Calculated properties

Compound, Space group, experimental value, Method, Remark, Magnetization M [μ_B/atom]
CoHPO3·H2O, Pca21, -, r2SCAN+rVV10, -, 0.00
kyawthuite (BiSbO4), "C2/c, No. 15", -, r2SCAN+rVV10, -, 0.00
Ti5Sn2N3, "R-3m, No. 166", -, r2SCAN, -, 0.00
CaAgSeF, P4/nmm, -, r2SCAN+rVV10, -, 0.00
Hg5Ga2Se8, "I-4m2, No. 119", -, r2SCAN+rVV10, -, 0.00
Tb2CBr2, "R-3m, No. 166", -, r2SCAN+D4, 4f moments left out, 0.00
GdNi2Ga, "Pmma, No. 51", -, r2SCAN+rVV10, the magnetic order is undecided, 1.78
6H-RbMgCl3, P63/mmc, -, r2SCAN+rVV10, -, 0.00
Ni8Co3Ge(PO4)8, P1, -, r2SCAN+U, the magnetic order is undecided, 0.02
Ru5ZnSi4, "P4/mmm, No. 123", -, r2SCAN, -, 0.00
Heusler Cu2HfAl, -, -, r2SCAN, -, 0.00
BaPbI4, "C2/m, No. 12", -, r2SCAN+rVV10, -, 0.00
Ti3Co20B6, Fm-3m, "Ti3Co20B6 (phase not stated): saturation moment per atom 0.469 μB (4.2 K, at 1.8 T)", PBEsol, -, 0.51
Rb2BaNb2O7, "I4/mmm, No. 139", -, r2SCAN+rVV10, -, 0.00
La2Pd4Al3, "C2/m, No. 12", -, r2SCAN, -, 0.00
CaGeSe2, "P4/mmm, No. 123", -, r2SCAN+rVV10, -, 0.00
stannite Cu2HgSnSe4, I-42m, -, HSE06, -, 0.00
Hg3Cd8MnTe12, "P1, No. 1", -, r2SCAN+rVV10, -, 0.00
MgIrSn, "Pnma, No. 62", -, r2SCAN, -, 0.00
Mn2Fe3Ge, P63/mmc, -, r2SCAN, the magnetic order is undecided, 2.40
double perovskite Sr2NiWO6, "I4/m, No. 87", -, r2SCAN, -, 0.00
AgSbTe, C2/m, -, r2SCANh, -, 0.00
Ho2Au2In, P4/mbm, -, r2SCAN, 4f moments left out, 0.00
PbSn(BO3)2, "R-3, No. 148", -, r2SCAN, -, 0.00
Na2ZrSiO5, "P21/c, No. 14", -, r2SCAN, -, 0.00
Tl4Au6Se5, P-62c, -, r2SCANh, -, 0.00
Y2NbCo2, "Immm, No. 71", -, r2SCAN, -, 0.00
AgMg2AlSe4, "Pmn21, No. 31", -, r2SCAN, -, 0.00
BaThCl6, "P-6, No. 174", -, r2SCAN+rVV10, -, 0.00
Rh2CuSb, Fm-3m, -, r2SCAN+rVV10, -, 0.05
Mg8Cd16TeSe16S7, "Pm, No. 6", -, HSEsol, -, 0.00
CuAlGeSe4, "I-4, No. 82", -, r2SCAN+rVV10, -, 0.00